DFT results

N2* → 2 N* on Mo(321) was studied in RPBE//rev-vdW-DF2 (remark: not checked against measurements), where its ΔE of reaction with adsorbates at infinite separation equals -1.61 eV.
Within rev-vdW-DF2//r2SCAN+rVV10, the reaction RuO4 → RuO3* + O* at a full inhibitor layer of (dimethylamino)trimethylsilane (bound by SiMe3(NMe2) → SiC5H14N* + ½ H2; 1.9 per nm²) on clean (0001) surface of ruthenium (slab cell with a surface area of 1.57 nm²) (remark: not checked against measurements; its electronic state is in doubt; the inhibitors move aside, over an unknown barrier) is found to have a reaction energy before product desorption, relative to the separated reactants of -3.88 eV.
The reaction O-H* + MoCl5 → O-MoCl4* + HCl at a full inhibitor layer of CF3C2H4SH (bound by CF3C2H4SH + OH* → C3H4SF3* + H2O; 2.7 per nm²), less one molecule per cell, on amorphous Al2O3 with 7.2 OH/nm² (slab cell with a surface area of 1.11 nm²) was studied in optB88-vdW//r2SCAN+rVV10 (remark: not checked against measurements; one patch of a glass that a learned potential made; the slab has a lower form), where its reaction energy before product desorption, relative to the separated reactants equals -1.10 eV and its reaction energy between isolated reactants and isolated products equals -0.68 eV.
the reaction RhCp(CO)2* + O* → RhCp(CO)* + CO2* on Rh(211) was studied in r2SCAN+rVV10//rev-vdW-DF2 (remark: this method puts whole depositions too far uphill; a bond is so stretched that an adsorbate may be little more than its pieces; the slab's lower magnetic state isn't used), where its ΔE of reaction with adsorbates at infinite separation equals 0.14 eV.
Within HSE06-D3(BJ)//r2SCAN+rVV10, the etch step (*Si)Si(OH)3 + OH(g) → *Si• + Si(OH)4(g) (OH• breaking the last Si-Si back bond; once the site has reacted with 2 H2O) on (111) surface of silicon with one H atop every top-layer Si atom (A = 1.15 nm² per surface cell) (remark: not checked against measurements; its electronic state is in doubt) is found to have an energy change from the separated reactants to the products as adsorbed, desorption not included of -3.87 eV and an E_des of the gaseous product of 0.51 eV.
Within optB88-vdW//rev-vdW-DF2, the reaction Al(iPr-amd)(CH3)* → Al(iPr-amd)* + CH3* on Cu(111) (iPr-amd: N,N'-diisopropylacetamidinate) (remark: this method puts whole depositions too far uphill) is found to have a ΔE of reaction with adsorbates at infinite separation of 0.58 eV.
Within RPBE//rev-vdW-DF2, cleavage of hydrogen from surface-bound CH3CNCH3, with CH3NCCH2 and H both staying adsorbed, on RuAl(100) terminated by aluminum (remark: not checked against measurements) is found to have a ΔE of reaction with adsorbates at infinite separation of 0.36 eV.
Within RPBE//rev-vdW-DF2, the reaction SiI2N(CH3)2* → SiIN(CH3)2* + I* on Si-terminated TaSi2(10-12) (remark: not checked against measurements; the surface itself rearranges) is found to have a ΔE of reaction with adsorbates at infinite separation of -0.37 eV.
Within RPBE//rev-vdW-DF2, the reaction Ir(PF3)3* → Ir(PF3)2* + PF3* on Al/Ir-terminated IrAl(110) (remark: this method puts whole depositions too far uphill) is found to have a ΔE of reaction with adsorbates at infinite separation of -1.05 eV.
Within rev-vdW-DF2//r2SCAN+rVV10, the reaction O-Hf(NEtMe)3* + O3 → O-Hf(NEtMe)2(NMeCHMe-OOOH)* (oxidant's insertion; following O-H* + Hf(NEtMe)4 → O-Hf(NEtMe)3* + HNEtMe; the grafted Hf is bonded to one O and one OH of the surface) on hydroxylated α-cristobalite SiO2(101) with 4.9 single silanols per nm² (lateral cell area of 1.63 nm²) (remark: not checked against measurements) is found to have an energy of reaction, from isolated reactants to product of -2.07 eV.
the reaction Ta(NH2)F4* → Ta(NH2)F3* + F* on N-terminated ε-TaN(10-11) was studied in optB88-vdW//rev-vdW-DF2 (remark: this method puts whole depositions too far uphill), where its ΔE of reaction with adsorbates at infinite separation equals -1.01 eV.
Within RPBE//rev-vdW-DF2, the reaction Al(CH3CH(CH2)CH3)* → Al* + CH3CH(CH2)CH3* on Al-terminated θ-CuAl2(001) (remark: this method puts whole depositions too far uphill) is found to have a ΔE of reaction with adsorbates at infinite separation of -0.14 eV.
cyclo[C(CH2CH3)(SiCl)CHCHCHCH]_ads → cyclo[C(CH2CH3)(Si)CHCHCHCH]_ads + Cl_ads at the Ni/Si-terminated NiSi(111) surface was studied in RPBE//rev-vdW-DF2 (remark: not checked against measurements; the surface itself rearranges), where its ΔE of reaction with adsorbates at infinite separation equals -0.35 eV.
Within r2SCAN on r2SCAN+rVV10 geometries, the reaction Si-O + H2 → Si-H + H-O of one molecule with one Si-O bond in amorphous SiO2 network averaging 1/6 OH group per Si atom (model stoichiometry Si36O75H6) (site-averaged over 3 representative bonds) (remark: the same calculation in r2SCAN+rVV10 missed its lab check on reaction energies; the glass is a bond-switching model) is found to have a net reaction energy E_rxn (reference: molecule in vacuum and empty glass matrix, negative values favorable) of 1.47 eV.
Within r2SCAN+rVV10//rev-vdW-DF2, the reaction NbH(Cp)* → Nb(Cp)* + H* on Si-terminated NbSi2(10-12) (remark: this method puts whole depositions too far uphill) is found to have a ΔE of reaction with adsorbates at infinite separation of -0.10 eV.
Within HSE06-D3(BJ)//r2SCAN+rVV10, the reaction O-H* + Ru(tmm)(CO)3 → O-Ru(CO)3(tmm·H)* (Ru(tmm)(CO)3 = tricarbonyl(trimethylenemethane)ruthenium) at a full inhibitor layer of acetylacetone (enol) (bound by Hacac + OH* → C5H7O2* + H2O; 3.3 per nm²) on amorphous HfO2 with 6.7 OH/nm² (slab cell with a surface area of 1.19 nm²) (remark: not checked against measurements; a surface atom is drawn up, over an unknown barrier; one patch of a glass that a learned potential made) is found to have a reaction energy before product desorption, relative to the separated reactants of 2.01 eV.